Task: estimate the vdW-DF2 result for the (110) surface plane of V2N in I4_1/amd (film thickness 4.2 Å).
Answer: DOS near EF (about ±0.2 eV) 1.134 states/eV per atom

Task: estimate the DFT (r2SCAN) result for the (11-20) surface plane of Zr4C3N in R-3m (film thickness 6.6 Å).
Answer: DOS near EF (about ±0.2 eV) 0.341 states/eV per atom

Task: estimate the DFT (LDA) result for sudburyite (PdSb) in P6_3/mmc.
Answer: DOS near EF (about ±0.2 eV) 0.430 states/eV per atom and avg. Fermi velocity vF 8.214 10⁵ m/s

Q: What does DFT (PBEsol) give for the (110) surface plane of FeCoNi2 in Pmmm (film thickness 8.0 Å)?
A: The DOS near EF (about ±0.2 eV) is 0.935 states/eV per atom, the DOS spin polarization near EF is -65.05 % and the largest atomic spin magnetic moment is 2.799 μB.

Q: What does DFT (PBE) give for Ta2W2Mo in I4mm?
A: The DOS near EF (about ±0.2 eV) is 0.514 states/eV per atom, the Hill-averaged shear modulus GH is 104.6 GPa, the modulus of elasticity (Hill average) is 276.1 GPa, the elastic constant C11 is 424.7 GPa, the elastic constant C12 is 170.8 GPa and the elastic constant C13 is 171.7 GPa.

Q: What does vdW-DF-C09 give for the (10-10) surface plane of hexagonal NiS (film thickness 11.8 Å)?
A: The DOS near EF (about ±0.2 eV) is 0.709 states/eV per atom.

Task: estimate the r2SCAN+SOC result for the (11-20) surface plane of hcp Re (film thickness 6.9 Å).
Answer: DOS near EF (about ±0.2 eV) 0.919 states/eV per atom

Q: What does DFT (PBE) give for Fe in Fm-3m (remark: doubtful)?
A: The DOS near EF (about ±0.2 eV) is 1.605 states/eV per atom and the avg. Fermi velocity vF is 3.766 10⁵ m/s.